Within DFT-LDA, Mg5S3Se2 (R3m) is found to have a computed band gap of 2.41 eV. Within GGA-PBEsol, HfAl (No. 74) is found to have a computed band gap of 0.00 eV. Within HSE03, ordered Zr0.75Ti0.25S2 (No. 25) is found to have a computed band gap of 1.57 eV. IrCoNiAl (No. 216) was studied in GGA-PBE, where its computed band gap equals 0.00 eV.